crystal & space group & case & functional & remark & substitutional energy [eV] \\
\hline
HfTaB$_{4}$ (hafnium tantalum boride) & P6/mmm & zirconium at the hafnium position, substituted fraction x = 1/4 & PBEsol & - & -0.05 \\
Na$_{2}$AcSbTe$_{4}$ & P2/m & bromine at the tellurium position (next to 1 Ac, 3 Na and 2 Sb), substituted fraction x = 1/16 & PBEsol & doubtful & -0.78 \\
TiPdGe (titanium palladium germanide) & P31m & tantalum at the titanium position, substituted fraction x = 1/9 & MACE-MPA-0 (machine-learned potential) & - & 0.91 \\
Ta$_{3}$B$_{2}$ (tantalum boride) & P4/mbm & niobium at the tantalum position (12-fold site), substituted fraction x = 1/24 & r2SCAN & - & 0.05 \\
Sc$_{7}$Cl$_{12}$ (scandium chloride) & R-3 & yttrium at the scandium position (6-fold site), substituted fraction x = 1/14 & HSE06 & - & -0.33 \\
Cr3Si-type Ti$_{3}$Pt & - & cadmium at the titanium position, substituted fraction x = 1/24 & HSE06 & - & 0.95 \\
BeCd$_{3}$Te$_{4}$ (beryllium cadmium telluride) & P-43m & zinc at the cadmium position, substituted fraction x = 1/12 & r2SCAN & doubtful & 0.02 \\
NbIn intermetallic & I4/mmm & lead at the indium position, substituted fraction x = 1/12 & r²SCAN+SOC & doubtful: it includes the strain energy of another functional's geometry & 0.40 \\
MoSi2-type Ti2Pd & I4/mmm & La substituting for Ti, 1 in 18 & r2SCAN & - & 1.85 \\
Hf$_{5}$Zr$_{2}$C$_{3}$N$_{4}$ & Cm & selenium at the nitrogen position (site 3 of 4), substituted fraction x = 1/12 & r²SCAN+D3(BJ) & - & 3.73 \\
CaLa$_{4}$Se$_{5}$ (calcium lanthanum selenide) & I4/m & tellurium at the selenium position (next to 1 Ca and 5 La), substituted fraction x = 1/15 & r2SCAN & - & 1.03 \\
NbPd$_{5}$Al intermetallic & P4/mmm & zinc at the palladium position (11-fold site), substituted fraction x = 1/20 & PBEsol & - & 1.69 \\
Hf$_{2}$Nb$_{3}$C$_{5}$ (hafnium niobium carbide) & C2/m & tungsten at the niobium position (site 2 of 2), substituted fraction x = 1/9 & PBEsol & - & 1.41 \\
cubic stannic oxide & Pa-3 & iridium at the tin position, substituted fraction x = 1/8 & LDA & doubtful: it includes the strain energy of another functional's geometry & 3.40 \\
CsSr$_{2}$Nb$_{3}$O$_{10}$ (cesium strontium niobium oxide) & P4/mmm & iridium at the niobium position (6-fold site), substituted fraction x = 1/6 & LDA & doubtful: it includes the strain energy of another functional's geometry & 7.67 \\
Ge$_{2}$Bi$_{2}$Te$_{5}$ & R3m & aluminum at the germanium position (site 2 of 2), substituted fraction x = 1/8 & HSE06 & doubtful: it includes the strain energy of another functional's geometry & -0.20 \\